DFT results

We ran r²SCAN on ScHf5N5 (R3m) and found that its shear modulus μ is 162 GPa and its Young's modulus of elasticity is 396 GPa.

We ran r²SCAN on tetragonal SnMgLi2S4 (I-4, no. 82) and found that its volumetric mass density is 2.66 g/cm3, its E_compound − E_competing phases is -10 meV/atom and its E_coh is 3.71 eV/atom.

We ran HSE on NdTa3O9 (P21/m) (remark: 4f levels left out) and found that its calculated minimum direct energy gap is 5.03 eV.

When cubic CdMg3S4 (P-43m, no. 215) is calculated with r²SCAN, the lattice thermal conductivity κa at 300 K from r2SCAN BTE calculations is 12.86 W/m·K, the lattice contribution to the thermal conductivity along b at 300 K (Boltzmann transport, r2SCAN meta-GGA) is 12.86 W/m·K, the κL along c at 300 K (r2SCAN-BTE) is 12.86 W/m·K, the thermal-conductivity-weighted median phonon mean free path at 300 K from r2SCAN BTE calculations is 95.3 nm, the isotope-pure κph at T = 300 K, averaged over directions (BTE, r2SCAN) is 13.30 W/m·K and the four-phonon scattering rate of heat-carrying phonons normalized to their total rate at 300 K (Boltzmann equation, r2SCAN functional) is 10.6 %.

When tetragonal germanium dioxide is calculated with r²SCAN, the electron DOS mass is 0.27 m0, the density of states effective mass of holes mdh is 1.37 m0, the minimum interband spacing to the next-higher band over near-edge electron states is 4.07 eV, the smallest principal value of the conduction-band effective mass tensor is 0.23 m0, the effective electron mass mn* in the direction of largest mass is 0.30 m0 and the magnitude of the exchange splitting of the conduction band edge is 0.00 eV.

We ran HSE on rhombohedral Ga4CdSb4S (R3m, no. 160) and found that its volume is 28.3 Å³ per atom.

We ran r2SCAN, for the best-conducting or the mean polarisation on cubic Cu2Ca (Fd-3m, no. 227) and found that its Epl of the lowest plasmon mode (best-conducting or average polarization) is 9.28 eV.

We ran r²SCAN on rhombohedral dibarium nitride (R-3m, no. 166) and found that its ρ(300 K) for 8 nm × 8 nm wire (r2SCAN, SOC-corrected where applicable) is 74.0 μΩ cm, its Drude momentum relaxation time of electrons at 300 K in r2SCAN, with any spin-orbit coupling correction included is 15.2 fs, its r2SCAN Ziman electron-phonon resistivity at 77 K, SOC-corrected where applicable is 11.04 μΩ cm, its ωp (r2SCAN + SOC correction, if any) is 2.13 eV, its temperature coefficient of the phonon-limited resistivity at 300 K (r2SCAN, with any spin-orbit correction) is 0.369 % per K and its ratio of the resistivity along the least conductive direction to that along the most conductive is 21.92.